{"compound": "PbCuO2", "space_group": "Imma", "system": "(120) slab", "method": "r²SCAN", "surface energy [J/m2]": 0.7}
{"compound": "monazite-type LaAsO4", "system": "(010) slab", "method": "r²SCAN", "surface energy [J/m2]": 0.6}
{"compound": "Sr16GeSi7O32", "space_group": "P1", "system": "(001) slab", "method": "r²SCAN", "surface energy [J/m2]": 1.0}
{"compound": "LiNi3AlO5", "space_group": "Cm", "system": "(010) surface", "method": "r2SCAN+U", "surface energy [J/m2]": 1.0}
{"compound": "Zr4PdCu3", "space_group": "Pmm2", "system": "(100) slab", "method": "r²SCAN", "surface energy [J/m2]": 1.8}
{"compound": "Al2CTe", "space_group": "I-42d", "system": "(102) slab", "method": "r2SCAN+rVV10", "surface energy [J/m2]": 1.3}
{"compound": "Nb5N6", "space_group": "P6_3/mcm", "system": "(0001) slab", "method": "r²SCAN", "surface energy [J/m2]": 2.3}
{"compound": "Zr2CuGa3", "space_group": "Cm", "system": "(310) surface", "method": "r2SCAN+rVV10", "surface energy [J/m2]": 1.9}